Calculated properties

We ran r²SCAN on Ca3Ag2InAl6 (R-3m, #166) and found that its width of the photon-energy range with hyperbolic dispersion is 0.00 eV and its average interband dielectric loss factor ε″ over the 800–2500 nm band is 41. When LaPd2Al2 (I4/mmm) is calculated with r²SCAN, the width of the photon-energy range with hyperbolic dispersion is 0.00 eV and the average interband dielectric loss factor ε″ over the 800–2500 nm band is 37. When Y2MgAu4In (P4/mmm) is calculated with r²SCAN, the width of the photon-energy range with hyperbolic dispersion is 0.00 eV and the average interband dielectric loss factor ε″ over the 800–2500 nm band is 37. We ran r²SCAN on Pt5Al2Si (Pbam, #55) and found that its width of the photon-energy range with hyperbolic dispersion is 0.00 eV and its average interband dielectric loss factor ε″ over the 800–2500 nm band is 36. When LaMg2 (P6/mmm, #191) is calculated with r²SCAN, the width of the photon-energy range with hyperbolic dispersion is 0.00 eV and the average interband dielectric loss factor ε″ over the 800–2500 nm band is 45. We ran r²SCAN on SrMg2Ag (Cmcm, #63) and found that its width of the photon-energy range with hyperbolic dispersion is 0.00 eV and its average interband dielectric loss factor ε″ over the 800–2500 nm band is 33. When YSc2Al (P4/mmm, #123) is calculated with r²SCAN, the width of the photon-energy range with hyperbolic dispersion is 0.00 eV and the average interband dielectric loss factor ε″ over the 800–2500 nm band is 37. We ran r²SCAN on FeCu4ZnAl2 (P4/mmm, #123) and found that its width of the photon-energy range with hyperbolic dispersion is 0.00 eV and its average interband dielectric loss factor ε″ over the 800–2500 nm band is 20. When CaMg14Zr (P4/mmm, #123) is calculated with r²SCAN, the width of the photon-energy range with hyperbolic dispersion is 0.00 eV and the average interband dielectric loss factor ε″ over the 800–2500 nm band is 66. When Sc2Pt2Zn15 (R-3m, #166) is calculated with r²SCAN, the width of the photon-energy range with hyperbolic dispersion is 0.00 eV and the average interband dielectric loss factor ε″ over the 800–2500 nm band is 55. We ran r²SCAN on Sc11Ir4Al9 (Cmmm, #65) and found that its width of the photon-energy range with hyperbolic dispersion is 0.00 eV and its average interband dielectric loss factor ε″ over the 800–2500 nm band is 42. When ordered SrGe1.5Si0.5 (Fmmm, #69) is calculated with r²SCAN, the width of the photon-energy range with hyperbolic dispersion is 0.00 eV and the average interband dielectric loss factor ε″ over the 800–2500 nm band is 35.